Simulation summary

1. trimethylsilyl-passivated SiO₂ (101) surface (α-cristobalite model) with 2.4 ≡Si-O-SiMe3 and 2.4 OH per nm², etch step (*O)Si(CH3)3 + HF(g) + NH3(g) → (*O)SiF(CH3)2 + CH4(g) + NH3(g) (HF replacing CH3, with NH3 as the proton's relay), in-plane supercell area: 1.63 nm2: rev-vdW-DF2//r²SCAN+rVV10 (remark: not checked against measurements; a proton is already shared or passed in the adsorbed state) co-adsorption energy of both molecules before reaction (negative if bound) -1.48 eV